Calculated properties

When SiCl<sub>2</sub>Br → SiCl<sub>2</sub> + Br (gas phase) is calculated with ωB97M-V//ωB97X-D3(BJ) (remark: not checked against measurements), the dissociation energy at 0 K is 1.94 eV. When an O atom (bonded to 2 In, 1 Ga and 1 Zn; 3.03 Å from the defect) at an O vacancy (charge +2; the missing O was bonded to 1 Ga and 2 Zn; nearest metals Zn at 2.6 Å, Zn at 2.8 Å, Zn at 2.9 Å, Ga at 2.9 Å and Ga at 3.5 Å) in InGaZnO<sub>4</sub> in the amorphous phase is calculated with r2SCAN meta-GGA (remark: such values missed their lab check; a learned potential made the glass), the ¹⁷O quadrupole coupling C_Q (eQV_zz/h) is -4.73 MHz and the quadrupole asymmetry parameter η is 0.23. We ran DFT (PBEsol) on Pt on Ru's site at the basal ⟨a⟩ edge dislocation in Ru [P63/mmc] (Burgers vector 1/3⟨11-20⟩, line along ⟨1-100⟩, glide plane (0001), one defect per 9.3 Å of line) and found that its d<sub>NN</sub>(Pt) at the dislocation core is 2.58 Å, its net charge of Pt at the dislocation core from Löwdin population analysis is 0.25 e, its core-centre distance of the minimum-energy site is 1.8 Å and its ΔV/V (Voronoi) of its most favorable site in the clean core is 8.9 %. We ran RPBE//r2SCAN+rVV10 on the reaction Ru(dmbd)(CO)3 → Ru(CO)3* + dmbd* (Ru(dmbd)(CO)3 = tricarbonyl(2,3-dimethylbutadiene)ruthenium) on bare Mo(110) (1.12 nm² cell) (remark: r2SCAN+rVV10 missed its lab check on barriers; from a constrained structure, not a true saddle) and found that its ΔE‡ (from the adsorbed state) is 1.13 eV and its ΔE<sub>TS</sub> (vs. separated reactants) is -1.24 eV. We ran rev-vdW-DF2 on an ordered monolayer of the alkyne C8H6 (Si-H* + R-C≡CH → Si-CH=CHR*, R = phenyl) on H/Si(111) (1 ML, on-top sites) (remark: this kind of calculation missed its lab check) and found that its surface density that minimises the energy per adsorbed molecule (3.13, 3.91 and 5.21 compared) is 3.91 molecules/nm². When Co(0001) with adsorbed NF<sub>3</sub> and no other surface species or termination layer (1.19 intact molecules per nm²) is calculated with r2SCAN+rVV10 (remark: this method missed its lab check; at best metastable, as a reacted form is lower in r2SCAN+rVV10), the adsorption energy (negative if bound) is -0.41 eV. We ran r2SCAN+rVV10 in VASP on CH<sub>2</sub>F<sub>2</sub> adsorbed on α-cristobalite SiO<sub>2</sub>(101) with a mixed termination of 2.4 trimethylsiloxy and 2.4 OH nm⁻² (0.61 intact molecules per nm²) (remark: not checked against measurements; one of several forms of this termination) and found that its adsorption energy (negative if bound) is -0.47 eV. When aluminum- and titanium-doped Pca2_1 HfO<sub>2</sub> with the two dopants on 12.5% and 6.25% of the cation sites respectively and 3.12% of the O sites vacant for charge compensation (at zero stress, one Hf<sub>26</sub>Al<sub>4</sub>Ti<sub>2</sub>O<sub>62</sub> SQS realization, spatially uniform switching, roles of polar and spacer layers exchanged) is calculated with DFT (PBEsol) (remark: not checked against measurements; the polar phase is strongly distorted), the end-point energy difference of the switching path (final minus initial) at fixed dopant arrangement is 8.8 meV per formula unit and the half of the polarisation reversal 2P_s along the c-axis is 42.6 μC/cm².